Calculated properties

Within HSE06, Mo on Ge's site in rutile GeO2 (space group P42/mnm) (charge +1, spin 1/2, about D2h symmetry, nucleus: Mo with 6 O at 1.92 to 1.94 Å, part of the defect and with the most spin) (remark: not checked against measurements; the sign means little, as η is near 1) is found to have a quadrupole coupling eQVzz/h of ⁹⁵Mo of -6.76 MHz and a field-gradient asymmetry η of 0.96.